{"formula": "gas-phase dissociative electron attachment e⁻ + SiH3(hfac) → SiH2(hfac) + H⁻", "case": "hfac: hexafluoroacetylacetonato", "xc": "ωB97M-V//ωB97X-D3(BJ)", "remark": "not checked against measurements", "thermochemical threshold energy at 0 K [eV]": 0.92}
{"formula": "gas-phase ion-pair formation e⁻ + SnH3(NHMe) → SnH3⁻ + NHMe⁺ (rearranged) + e⁻", "xc": "B2GP-PLYP-D3(BJ)//ωB97X-D3(BJ)", "remark": "not checked against measurements", "thermochemical threshold energy at 0 K [eV]": 6.96}
{"formula": "the gas-phase dissociative electron attachment e⁻ + TaO(OMe)3 → Ta(OMe)3⁻ + O", "xc": "PBE0-D3(BJ)//ωB97X-D3(BJ)", "remark": "not checked against measurements", "thermochemical threshold energy at 0 K [eV]": 8.16}
{"formula": "gas-phase dissociative ionization e⁻ + Si(NEt2)(OMe)3 → Si(NEt2)(OMe)2⁺ + OCH3 + 2 e⁻", "xc": "PBE0-D3(BJ)//ωB97X-D3(BJ)", "remark": "not checked against measurements", "thermochemical threshold energy at 0 K [eV]": 10.53}